Computed values

CsCl-type ruthenium monosilicide (Pm-3m, cubic), dilute Ba impurity
functional: r2SCAN
remark: it replaces Si
heat of solution at saturation: 5.94 eV
change of volume: 19.4 Å³ per solute atom

indium oxide (In<sub>2</sub>O<sub>3</sub>) (Ia-3, cubic), migration of the He interstitial, bixbyite, neutral charge state
functional: HSE06
migration barrier (in all three dimensions): 0.92 eV

ZrFe<sub>2</sub>Si<sub>2</sub> (I4/mmm, tetragonal), (103) surface plane, terminated by Fe over Si
functional: r2SCAN
work function: 4.26 eV

scandium(III) selenide (Sc<sub>2</sub>Se<sub>3</sub>) (C2/c, monoclinic), (010) surface plane, terminated by ScSe<sub>2</sub> over Sc<sub>2</sub>Se<sub>2</sub>, from the bulk band edges
functional: r2SCAN
ionization potential: 5.48 eV